With rVV10, we obtain for COTe (R3m, #160) (under 0.5 GPa) a harmonic mean of the directional hole effective masses of 1.297 m₀.

With r²SCAN, we obtain for Sc₅Sb (Cmmm, #65) a volume of 23.5 A^3/atom.

Calculations on Sc₄AgNi₂Mg (R3̄m, #166) with r²SCAN yield a volume of 18.3 A^3/atom.

With PBEsol+D3, we obtain for PbZnTe₂ (P3m1, #156) an effective mass of electrons of 0.48 m₀.